ScV2O6 (Cm), start: HSE06 | DFT (HSE06) | HSE06 generalized Kohn–Sham gap underlying the G₀W₀ calculation 2.40 eV
tetragonal In2CuLiS4 (I-4, tetragonal) | r2SCAN+rVV10 | theoretical density 4.11 g/cm^3 | energy above the convex hull of competing phases 5 meV per atom | cohesion energy 3.79 eV per atom